Compound  Space group  System  Theory  Result
NbSiAs  P4/nmm  (100) surface, 8.8 Å film  DFT-PBE  work function 4.5 eV
RuCu2Al6  P-3m1  Pd substituting for Cu, 1 in 8  revTPSS  density of states within about 0.4 eV of the Fermi level 0.383 states/eV per atom